DFT results

CuGaS2 (space group Ima2) / SevenNet-0 (machine-learned potential) / polycrystalline shear modulus in the Voigt-Reuss-Hill approximation 24.55 GPa / Young's modulus (Voigt–Reuss–Hill average) 65.63 GPa / highest zone-center phonon frequency of the computed cell 353.4 cm⁻¹ / energy difference ΔE with respect to the P-4m2 ordered configuration 38.07 meV atom⁻¹ / Hill-averaged Poisson ratio 0.337 / aggregate compressional wave velocity VP 4.838 km/s
ordered K0.5Rb0.5CdSbCl6 (space group C2, #5) / PET-OMat-S (machine-learned potential) / polycrystalline shear modulus in the Voigt-Reuss-Hill approximation 5.18 GPa / Young's modulus (Voigt–Reuss–Hill average) 13.75 GPa / Hill-averaged Poisson ratio 0.328 / aggregate compressional wave velocity VP 2.686 km/s / polycrystalline shear wave velocity 1.358 km/s / elastic Debye temperature θD 140.7 K
AlGaNi2CoFeZr2 (space group Pmm2, #25) / SevenNet-0 (machine-learned potential) / polycrystalline shear modulus in the Voigt-Reuss-Hill approximation 26.08 GPa / Young's modulus (Voigt–Reuss–Hill average) 74.03 GPa / Hill-averaged Poisson ratio 0.419 / aggregate compressional wave velocity VP 4.996 km/s / polycrystalline shear wave velocity 1.863 km/s / elastic Debye temperature θD 260.5 K
PdNi2In (space group I-4m2) / SevenNet-l3i5 (machine-learned potential) / polycrystalline shear modulus in the Voigt-Reuss-Hill approximation 34.16 GPa / Young's modulus (Voigt–Reuss–Hill average) 94.70 GPa / elastic stiffness c11 164.8 GPa / elastic stiffness c12 124.5 GPa / elastic stiffness c13 128.7 GPa / elastic stiffness c33 155.5 GPa